formula & symmetry & theory & theoretical band gap [eV] \\
\hline
ordered Mg$_{0.2}$Cd$_{0.8}$S & I-4 & r2SCAN+rVV10 & 1.97 \\
Cu2ZnSiTe2Se2 & C2 & HSE06 & 1.47 \\